| Formula | Space group | Functional | Result |
|---|---|---|---|
| MnNb8 | I4/mmm | DFT (r2SCAN) | density 8.594 g/cm^3; mean distance to the closest neighbouring atom 2.756 Å; unit-cell parameter a 9.761 Å; c 3.238 Å; average nearest-neighbor distance at the 8-coordinate Mn site 2.721 Å |
| cesium niobate | P4mm | hybrid DFT (HSE06) | density 5.032 g/cm^3; mean distance to the closest neighbouring atom 2.108 Å; unit-cell parameter a 3.812 Å; c 6.220 Å; average nearest-neighbor distance at the 12-coordinate Cs site 3.336 Å |
| Fe2YS6 | P-31m | DFT-PBEsol | density 4.203 g/cm^3; mean distance to the closest neighbouring atom 2.278 Å; unit-cell parameter a 6.097 Å; c 4.822 Å; average nearest-neighbor distance at the 2-coordinate S site 2.228 Å |
| CuRhCe2Ge4 | Amm2 | DFT-PBEsol | density 8.108 g/cm^3; mean distance to the closest neighbouring atom 2.569 Å; unit-cell parameter a 4.263 Å; b-axis lattice constant 4.211 Å; c 16.82 Å; average nearest-neighbor distance at the 15-coordinate Ce site 3.240 Å |
| Fe2Ba2OSe2Cl2 | I4/mmm | DFT (r2SCAN) | density 5.211 g/cm^3; mean distance to the closest neighbouring atom 2.686 Å; unit-cell parameter a 4.375 Å; c 21.02 Å; average nearest-neighbor distance at the 8-coordinate Cl site 3.055 Å |
| Lu2Sr2O5 | P4/mmm | hybrid DFT (HSE06) | density 6.924 g/cm^3; mean distance to the closest neighbouring atom 2.272 Å; unit-cell parameter a 4.245 Å; c 8.053 Å; average Sr-site bond length (first coordination sphere) 2.952 Å |
| ordered Hf0.5Ti0.5Tl2Al3 | I-42m | DFT (r2SCAN) | density 8.063 g/cm^3; mean distance to the closest neighbouring atom 2.778 Å; unit-cell parameter a 5.986 Å; c 13.86 Å; average nearest-neighbor distance at the 9-coordinate Tl site 3.048 Å |
| Ni5CoO8 | F-43m | DFT (r2SCAN) | density 5.889 g/cm^3; mean distance to the closest neighbouring atom 1.907 Å; unit-cell parameter a 8.152 Å; average nearest-neighbor distance at the 4-coordinate O site 1.950 Å |
| Ni5Nb | C2/m | DFT (r2SCAN) | density 9.293 g/cm^3; mean distance to the closest neighbouring atom 2.488 Å; unit-cell parameter a 8.067 Å; b-axis lattice constant 3.551 Å; c 5.101 Å; angle between the a and c axes of the conventional cell 109.1 degrees |
| Ga2B2N3P | P3m1 | r2SCAN+rVV10 | density 3.976 g/cm^3; mean distance to the closest neighbouring atom 1.823 Å; unit-cell parameter a 2.584 Å; c 16.91 Å; average nearest-neighbor distance at the 3-coordinate P site 1.724 Å |
| AgCoY2O6 | R-3 | DFT (r2SCAN) | density 6.253 g/cm^3; mean distance to the closest neighbouring atom 1.986 Å; unit-cell parameter a 5.625 Å; c 12.81 Å; average nearest-neighbor distance at the 6-coordinate Ag site 2.193 Å |
| Al4PtCo2Ir | R-3m | DFT (r2SCAN) | density 9.871 g/cm^3; mean distance to the closest neighbouring atom 2.534 Å; unit-cell parameter a 4.176 Å; c 20.49 Å; average nearest-neighbor distance at the 8-coordinate Pt site 2.574 Å |